| Crystal | Case | Functional | Remark | E_ads (negative for stable adsorption) [eV] |
|---|---|---|---|---|
| Al2Me6 adsorbed on α-cristobalite SiO2(101) with 4.9 single silanols per nm² | coverage 0.61 per nm², intact | rev-vdW-DF2//r2SCAN+rVV10 | the same calculation in r2SCAN+rVV10 missed its lab check; partly dissociated, with a bond stretched by over 18% | -0.62 |
| NH2 adsorbed on hydroxylated α-Al2O3(0001), with 15.3 bridging OH per nm² | coverage 0.73 per nm², intact | RPBE-D3//r2SCAN+rVV10 | not checked against measurements | -0.38 |
| MoO₂Cl₂ on the Si(100)-(2×1):H surface, one H on every dimer atom | coverage 0.85 per nm², intact | rev-vdW-DF2//r2SCAN+rVV10 | not checked against measurements; at best metastable, as a reacted form is lower in r2SCAN+rVV10 | -0.39 |